Simulation summary

| crystal | case | theory | remark | result |
|---|---|---|---|---|
| bare rutile TiO2(110) | ordered monolayer of the phosphonic acid C10H6F17O3P (R-PO(OH)2 → RPO3H* + H*, R = 1H,1H,2H,2H-perfluorodecyl, H* on a surface anion), 3.49 molecules per nm², 2 per cell | BEEF-vdW on rev-vdW-DF2 geometries | not checked against measurements; sensitive to the slab's thickness | SAM formation energy per molecule vs the unfunctionalized surface and gas-phase precursor (negative if exothermic) -2.32 eV |
| α-quartz SiO2(0001) with 9.7 geminal silanols per nm² | ordered monolayer of the silanetriol C6H3F5O3Si (O-H* + R-Si(OH)3 → O-Si(OH)2R* + H2O, R = pentafluorophenyl), 3.25 molecules per nm², 2 per cell | r2SCAN+rVV10 on rev-vdW-DF2 geometries | not checked against measurements; the silanes aren't cross-linked; includes a rearrangement of the surface | SAM formation energy per molecule vs the unfunctionalized surface and gas-phase precursor (negative if exothermic) -0.73 eV |
| clean tantalum (110) surface | ordered monolayer of the amine C6H7N (R-NH2 → RNH2*, R = phenyl), grafting density 4.35 molecules/nm², 2 per simulation cell | rev-vdW-DF2 | not checked against measurements; not every molecule is bonded to the surface; a ring has leant over, and binds through its carbons | SAM formation energy per molecule vs the unfunctionalized surface and gas-phase precursor (negative if exothermic) -1.69 eV; monolayer formation energy per unit area from the uncoated surface and the gas (negative if favourable) -7.3 eV/nm² |
| diamond(111), with one H on each top C atom | ordered monolayer of the alkene C10H20 (C-H* + R-CH=CH2 → C-CH2CH2R*, R = octyl), 3.65 molecules per nm², 1 per cell | BEEF-vdW on rev-vdW-DF2 geometries | not checked against measurements | SAM formation energy per molecule vs the unfunctionalized surface and gas-phase precursor (negative if exothermic) -0.40 eV |
| Ge(100)-(2×1):H with one H per dimer Ge | ordered monolayer of the alkene C14H25F3 (Ge-H* + R-CH=CH2 → Ge-CH2CH2R*, R = 12,12,12-trifluorododecyl), grafting density 3.13 molecules/nm², 2 per simulation cell | r2SCAN+rVV10 on rev-vdW-DF2 geometries | not checked against measurements | SAM formation energy per molecule vs the unfunctionalized surface and gas-phase precursor (negative if exothermic) -2.33 eV |
| bare Ga$_{2}$O$_{3}$(010) in its β phase | ordered monolayer of the phosphonic acid C8H19O3P (R-PO(OH)2 → RPO3H* + H*, R = octyl, H* on a surface anion), grafting density 1.46 molecules/nm², 1 per simulation cell | rev-vdW-DF2 | not checked against measurements; the uncoated surface has a lower, rebuilt form; protons moved, so the layer isn't quite the equation's product | SAM formation energy per molecule vs the unfunctionalized surface and gas-phase precursor (negative if exothermic) -4.99 eV; monolayer formation energy per unit area from the uncoated surface and the gas (negative if favourable) -7.3 eV/nm² |
| unmodified NiAl (110) surface | ordered monolayer of the phosphonic acid C7H9O3P (R-PO(OH)2 → RPO3H* + ½ H2, R = benzyl), grafting density 3.46 molecules/nm², 2 per simulation cell | optB88-vdW on rev-vdW-DF2 geometries | not checked against measurements | SAM formation energy per molecule vs the unfunctionalized surface and gas-phase precursor (negative if exothermic) -3.03 eV |
| clean platinum (111) surface | ordered monolayer of the carboxylic acid C12H22O2 (R-COOH → RCOO* + ½ H2, R = undec-10-enyl), grafting density 3.75 molecules/nm², 1 per simulation cell | BEEF-vdW on rev-vdW-DF2 geometries | not checked against measurements | SAM formation energy per molecule vs the unfunctionalized surface and gas-phase precursor (negative if exothermic) -0.67 eV; substrate workfunction (WF) before SAM deposition 5.92 eV |
| unpassivated (10$\bar{1}$0) face of wurtzite ZnO | ordered monolayer of the phosphonic acid C6H6F9O3P (R-PO(OH)2 → RPO3H* + H*, R = 1H,1H,2H,2H-perfluorohexyl, H* on a surface anion), grafting density 2.98 molecules/nm², 1 per simulation cell | BEEF-vdW on rev-vdW-DF2 geometries | not checked against measurements | SAM formation energy per molecule vs the unfunctionalized surface and gas-phase precursor (negative if exothermic) -3.51 eV |
| clean aluminum (111) surface | ordered monolayer of the carboxylic acid C12H24O2 (R-COOH → RCOO* + ½ H2, R = undecyl), grafting density 4.84 molecules/nm², 1 per simulation cell | rev-vdW-DF2 | not checked against measurements; a thicker slab binds a little more weakly | SAM formation energy per molecule vs the unfunctionalized surface and gas-phase precursor (negative if exothermic) -2.61 eV; monolayer formation energy per unit area from the uncoated surface and the gas (negative if favourable) -12.6 eV/nm² |
| clean iridium (111) surface | ordered monolayer of the phosphonic acid C11H25O4P (R-PO(OH)2 → RPO3H* + ½ H2, R = 11-hydroxyundecyl), grafting density 4.49 molecules/nm², 2 per simulation cell | BEEF-vdW on rev-vdW-DF2 geometries | not checked against measurements; a thicker slab probably binds a little more strongly | SAM formation energy per molecule vs the unfunctionalized surface and gas-phase precursor (negative if exothermic) -1.51 eV |
| clean rutile SnO$_{2}$ (110) surface | ordered monolayer of the carboxylic acid C7HF5O2 (R-COOH → RCOO* + H*, R = pentafluorophenyl, H* on a surface anion), grafting density 2.33 molecules/nm², 1 per simulation cell | rev-vdW-DF2 | not checked against measurements; sensitive to the slab's thickness | SAM formation energy per molecule vs the unfunctionalized surface and gas-phase precursor (negative if exothermic) -2.76 eV; monolayer formation energy per unit area from the uncoated surface and the gas (negative if favourable) -6.4 eV/nm² |
| Al$_{2}$O$_{3}$(1$\bar{1}$02) (α phase, clean surface) | ordered monolayer of the alcohol C12H26O (R-OH → RO* + H*, R = dodecyl, H* on a surface anion), grafting density 2.74 molecules/nm², 2 per simulation cell | rev-vdW-DF2 | not checked against measurements | SAM formation energy per molecule vs the unfunctionalized surface and gas-phase precursor (negative if exothermic) -2.60 eV; monolayer formation energy per unit area from the uncoated surface and the gas (negative if favourable) -7.1 eV/nm² |
| bare Au(111) | ordered monolayer of the amine C6H7N (R-NH2 → RNH2*, R = phenyl), 3.43 molecules per nm², 1 per cell | optB88-vdW on rev-vdW-DF2 geometries | not checked against measurements; without the herringbone reconstruction | SAM formation energy per molecule vs the unfunctionalized surface and gas-phase precursor (negative if exothermic) -0.96 eV |
| clean rutile GeO$_{2}$ (110) surface | ordered monolayer of the alcohol C10H5F17O (R-OH → RO* + H*, R = 1H,1H,2H,2H-perfluorodecyl, H* on a surface anion), grafting density 2.8 molecules/nm², 1 per simulation cell | BEEF-vdW on rev-vdW-DF2 geometries | not checked against measurements; sensitive to the slab's thickness | SAM formation energy per molecule vs the unfunctionalized surface and gas-phase precursor (negative if exothermic) -1.92 eV |
| bare tetragonal SrTiO3(001), TiO2-ended | ordered monolayer of the sulfonic acid C18H38O3S (R-SO3H → RSO3* + H*, R = octadecyl, H* on a surface anion), grafting density 4.95 molecules/nm², 3 per simulation cell | BEEF-vdW on rev-vdW-DF2 geometries | not checked against measurements | SAM formation energy per molecule vs the unfunctionalized surface and gas-phase precursor (negative if exothermic) -2.72 eV |
| hydroxylated monoclinic HfO2(001), with 7.6 bridging OH per nm² | ordered monolayer of the aminosilane C16H37NSi (O-H* + R-SiMe2(NMe2) → O-SiMe2R* + HNMe2, R = dodecyl), 2.53 molecules per nm², 2 per cell | rev-vdW-DF2 | not checked against measurements | SAM formation energy per molecule vs the unfunctionalized surface and gas-phase precursor (negative if exothermic) -1.57 eV; monolayer formation energy per unit area from the uncoated surface and the gas (negative if favourable) -4.0 eV/nm² |
| unmodified GaN (10$\bar{1}$0) surface | ordered monolayer of the thiol C11H22S (R-SH → RS* + H*, R = undec-10-enyl, H* on a surface anion), grafting density 3.04 molecules/nm², 1 per simulation cell | rev-vdW-DF2 | not checked against measurements | SAM formation energy per molecule vs the unfunctionalized surface and gas-phase precursor (negative if exothermic) -3.55 eV; monolayer formation energy per unit area from the uncoated surface and the gas (negative if favourable) -10.8 eV/nm² |
| clean copper (110) surface | ordered monolayer of the carboxylic acid C5H10O2 (R-COOH → RCOO* + ½ H2, R = butyl), grafting density 4.46 molecules/nm², 2 per simulation cell | BEEF-vdW on rev-vdW-DF2 geometries | not checked against measurements; a thicker slab binds a little more weakly | SAM formation energy per molecule vs the unfunctionalized surface and gas-phase precursor (negative if exothermic) -1.20 eV |
| clean rhodium (111) surface | ordered monolayer of the carboxylic acid C12H24O3 (R-COOH → RCOO* + ½ H2, R = 11-hydroxyundecyl), grafting density 4.02 molecules/nm², 1 per simulation cell | r2SCAN+rVV10 on rev-vdW-DF2 geometries | not checked against measurements | SAM formation energy per molecule vs the unfunctionalized surface and gas-phase precursor (negative if exothermic) -2.01 eV; substrate workfunction (WF) before SAM deposition 5.24 eV |
| bare WC(0001), ending in W | ordered monolayer of the carboxylic acid C13H26O2 (R-COOH → RCOO* + ½ H2, R = dodecyl), grafting density 3.9 molecules/nm², 2 per simulation cell | BEEF-vdW on rev-vdW-DF2 geometries | not checked against measurements; a carboxylate has bent over, and binds through its carbon too | SAM formation energy per molecule vs the unfunctionalized surface and gas-phase precursor (negative if exothermic) -2.19 eV |
| bare (001)-oriented monoclinic WO$_{3}$ surface | ordered monolayer of the carboxylic acid C12H22O2 (R-COOH → RCOO* + H*, R = undec-10-enyl, H* on a surface anion), grafting density 1.84 molecules/nm², 1 per simulation cell | BEEF-vdW on rev-vdW-DF2 geometries | not checked against measurements; protons moved, so the layer isn't quite the equation's product | SAM formation energy per molecule vs the unfunctionalized surface and gas-phase precursor (negative if exothermic) -1.52 eV |
| bare hexagonal La2O3(0001) | ordered monolayer of C6H6O (R-OH → RO* + H*, R = phenyl, H* on a surface anion), 4.99 molecules per nm², 2 per cell | r2SCAN+rVV10 on rev-vdW-DF2 geometries | not checked against measurements; includes a rearrangement of the surface | SAM formation energy per molecule vs the unfunctionalized surface and gas-phase precursor (negative if exothermic) -1.88 eV |
| clean silver (111) surface | ordered monolayer of the thiol C11H25NS (R-SH → RS* + ½ H2, R = 11-aminoundecyl), grafting density 5.56 molecules/nm², 2 per simulation cell | optB88-vdW on rev-vdW-DF2 geometries | not checked against measurements; without the metal adatoms that real thiolates bind | SAM formation energy per molecule vs the unfunctionalized surface and gas-phase precursor (negative if exothermic) -2.05 eV |